Calculated properties

Calculations on Ca3PuN4 (P2/c) with r2SCAN yield a largest sphere-integrated spin magnetic moment of 2.36 Bohr magnetons. Calculations on trigonal barium cerium plutonium oxide (Ba3CePu2O9) (P-3m1, #164) with r2SCAN yield a formation energy from the elements of -3.33 eV per atom. Calculations on monoclinic RbBiSiS4 (P21/c, #14) with r2SCAN+rVV10 yield a stiffness matrix element C44 of 11.2 GPa, a stiffness matrix element C55 of 12.4 GPa, a stiffness matrix element C66 of 16.6 GPa, a stiffness matrix element C15 of -10.9 GPa, a stiffness matrix element C25 of -0.1 GPa and a stiffness matrix element C35 of 1.6 GPa. With r2SCAN+U, we obtain for triclinic Rb2Pu3AsO12 (P-1, #2) a Rb 4p orbital occupancy per atom of 6.0, an occupied Rb 4p band centre relative to the VBM of -10.28 eV, a Pu 6d orbital occupancy per atom of 1.6, an occupied Pu 6d band centre relative to the VBM of -3.99 eV, a Pu 5f orbital occupancy per atom of 4.7 and an occupied Pu 5f band centre relative to the VBM of -2.17 eV.